{"compound": "amorphous SiO2 with 2.1 OSiMe3 and 2.1 OH per nm²", "system": "surface Si atom (bonded to O and 2 C, and to O of the adsorbate; 1.3 Å below the adsorbate-free surface's top heavy atom) beside reacted acetic acid (turned into C3H7O2 (with CH3 from the slab, on Si)), surface coverage 0.69 nm⁻²", "method": "PBEsol ΔSCF on r²SCAN+rVV10 geometries", "remark": "its lab check passed, but had no case like this; one small patch, and a learned potential made the glass; the surface is metastable, as it has a lower form; other products may be lower", "Si 2p3/2 binding energy (referenced to the vacuum level of the adsorbate-free surface, calibrated to one measured line) [eV]": 106.07, "EB(Si 2p3/2) − EB(substrate Si 2p3/2) [eV]": -2.05}
{"compound": "Si(111) slab with every first-layer Si singly terminated by H", "system": "surface Si atom (bonded to 3 Si, and to O of the adsorbate; 0.8 Å below the adsorbate-free surface's top heavy atom) beside reacted MoO2Cl2 (split into Cl2MoO (on H and Si) and O (on Si)), surface coverage 0.87 nm⁻²", "method": "PBEsol ΔSCF on r²SCAN+rVV10 geometries", "remark": "its lab check passed, but had no case like this; other products may be lower", "Si 2p3/2 binding energy (referenced to the vacuum level of the adsorbate-free surface, calibrated to one measured line) [eV]": 104.88, "EB(Si 2p3/2) − EB(substrate Si 2p3/2) [eV]": 0.75}
{"compound": "bare (010) surface of NiSi (space group Pnma, b < a and b < c)", "system": "surface Si atom (bonded to H, 4 Ni and Si; 0.1 Å above the adsorbate-free surface's top heavy atom) beside reacted trisilylamine (split into H7NSi3 (on Ni and Si), H (on Si) and H (on Ni)), surface coverage 0.89 nm⁻²", "method": "PBEsol ΔSCF on r²SCAN+rVV10 geometries", "remark": "its lab check passed, but had no case like this; the thin slab distorts; the surface is metastable, as it has a lower form; other products may be lower", "Si 2p3/2 XPS peak position on a Fermi-referenced binding-energy scale calibrated with one measured line [eV]": 99.40, "EB(Si 2p3/2) − EB(substrate Si 2p3/2) [eV]": -0.37}
{"compound": "clean CoSi2(111) surface with Si–Co–Si trilayer termination", "system": "surface Si atom (bonded to 3 Co and 3 Si, and to F of the adsorbate; 0.1 Å below the adsorbate-free surface's top heavy atom; one of 2 alike) beside reacted SF4 (split into FS (on Co and Si) and 3 × F (on Si)), surface coverage 0.91 nm⁻²", "method": "PBEsol ΔSCF on r²SCAN+rVV10 geometries", "remark": "its lab check passed, but had no case like this; other products may be lower", "Si 2p3/2 XPS peak position on a Fermi-referenced binding-energy scale calibrated with one measured line [eV]": 100.05, "EB(Si 2p3/2) − EB(substrate Si 2p3/2) [eV]": 0.47}